DFT results

gas-phase ion-pair formation e⁻ + SiF2(NEtMe) → SiF(NEtMe)⁺ + F⁻ + e⁻ | PBE0-D3(BJ)//ωB97X-D3(BJ) (remark: not checked against measurements) | thermochemical threshold at 0 K 9.82 eV
O⁻ production by DEA to gas-phase NbO2F with NbOF as the neutral fragment | r²SCAN-D4//ωB97X-D3(BJ) (remark: not checked against measurements) | thermochemical threshold at 0 K 5.37 eV
gas-phase DEA reaction SiH(NH2)3 + e⁻ → Si(NH2)3⁻ + H | B2GP-PLYP-D3(BJ)//ωB97X-D3(BJ) (remark: not checked against measurements) | thermochemical threshold at 0 K 3.31 eV
the gas-phase dissociative ionization e⁻ + PtO(OH)2 → PtO(OH)⁺ + OH + 2 e⁻ | ωB97M-V//ωB97X-D3(BJ) (remark: not checked against measurements; unsure, as CCSD(T) disagrees) | thermochemical threshold at 0 K 12.14 eV
gas-phase dissociative ionization e⁻ + ZnMe(iPr) → ZnMe⁺ + iPr + 2 e⁻ | B2GP-PLYP-D3(BJ)//ωB97X-D3(BJ) (remark: not checked against measurements) | thermochemical threshold at 0 K 9.84 eV
dissociative electron attachment to gas-phase WO(NH2) forming NH2⁻ and WO | B2GP-PLYP-D3(BJ)//ωB97X-D3(BJ) (remark: not checked against measurements; a ground state's spin is unsure) | thermochemical threshold at 0 K 3.23 eV
ionizing collision of an electron with a free Ta(SiCl3)Cl4 molecule producing Ta(SiCl3)Cl3 + Cl⁺ + 2e | ωB97M-V//ωB97X-D3(BJ) (remark: not checked against measurements) | thermochemical threshold at 0 K 16.68 eV
F⁻ production by DEA to gas-phase AlF2I with AlFI as the neutral fragment | CCSD(T)//ωB97X-D3(BJ) (remark: not checked against measurements) | thermochemical threshold at 0 K 3.27 eV
the gas-phase dissociative ionization e⁻ + SiF2I → SiF2⁺ + I + 2 e⁻ | B2GP-PLYP-D3(BJ)//ωB97X-D3(BJ) (remark: not checked against measurements) | thermochemical threshold at 0 K 11.83 eV
gas-phase dissociative ionization e⁻ + SiH2(NEtMe) → SiH2 + NEtMe⁺ (rearranged) + 2 e⁻ | PBE0-D3(BJ)//ωB97X-D3(BJ) (remark: not checked against measurements) | thermochemical threshold at 0 K 8.31 eV
dissociative electron attachment to gas-phase SiF2(NH2) forming NH2⁻ and SiF2 | r²SCAN-D4//ωB97X-D3(BJ) (remark: not checked against measurements) | thermochemical threshold at 0 K 2.21 eV
the gas-phase dissociative ionization e⁻ + HfCl2(NMe2) → HfCl2⁺ + NMe2 + 2 e⁻ | B2GP-PLYP-D3(BJ)//ωB97X-D3(BJ) (remark: not checked against measurements) | thermochemical threshold at 0 K 11.68 eV
dissociative electron attachment to gas-phase W(PF3)2 forming PF3⁻ and W(PF3) | B2GP-PLYP-D3(BJ)//ωB97X-D3(BJ) (remark: not checked against measurements; a ground state's spin is unsure) | thermochemical threshold at 0 K 2.38 eV
F⁻ production by DEA to gas-phase ReO2F3 with ReO2F2 as the neutral fragment | r²SCAN-D4//ωB97X-D3(BJ) (remark: not checked against measurements) | thermochemical threshold at 0 K 1.15 eV
gas-phase dissociative ionization e⁻ + MoCp2H → MoCpH + Cp⁺ + 2 e⁻ | B2GP-PLYP-D3(BJ)//ωB97X-D3(BJ) (remark: not checked against measurements; a ground state's spin is unsure) | thermochemical threshold at 0 K 13.42 eV
the gas-phase ion-pair formation e⁻ + NH2Cl → NHCl⁺ + H⁻ + e⁻ | ωB97M-V//ωB97X-D3(BJ) (remark: not checked against measurements; a ground state's spin is unsure) | thermochemical threshold at 0 K 13.56 eV